Computed values

Crystal	Symmetry	System	Theory	Remark	Result
GaAl₃N₃P	Amm2, orthorhombic	-	PBEsol	without LO-TO splitting	top optical phonon 601 cm-1
Mg2HgO3	P4/nmm	-	PBEsol	-	lowest optical phonon at the zone centre (negative if imaginary) 28.62 cm⁻¹
NiAs-type IrSn	-	at a pressure of 3 GPa	HSE06	-	theoretical band gap 0.0 eV
HfTaW₄	Cmmm, orthorhombic	at the lattice parameters of TiTaW₄	PBEsol	-	electron-phonon coupling constant λ 0.219; electrons' mean free path at 300 K 18.00 nm
YIrSi₃	I4mm, tetragonal	-	HSE06	without LO-TO splitting	top optical phonon 434 cm-1
CaMg₃H₄P₄	P2, monoclinic	-	PBEsol	doubtful	lattice constant b 4.685 Å
CaAs₂	Cmcm, orthorhombic	-	rVV10	doubtful	density of states within about 0.2 eV of the Fermi level 0.220 states/eV per atom
Lu₃InS₆	R3, rhombohedral	-	r2SCAN+D3(BJ)	-	mean electronic relative permittivity 6.271; long-wavelength refractive index (mean over directions) 2.504; birefringence (extraordinary less ordinary index) -0.017
Mg3GaN3	P4/mmm	-	PBEsol	-	energy of formation -0.5 eV/atom
InAl₂NP₂	Imm2, orthorhombic	-	r2SCAN	-	lattice constant a 3.769 Å; lattice constant b 11.06 Å; lattice constant c 5.256 Å; density 3.710 g/cm³; mean distance to the nearest neighbour 2.098 Å; shortest distance from P to its first shell of neighbours 2.352 Å
ScGe₂SbTe₅	Cm, monoclinic	-	r2SCAN	-	volume 31 Å³/atom
ordered Na₀.₅K₀.₅H	R3m, rhombohedral	-	r2SCAN	doubtful	mean electron mass 0.50 m_e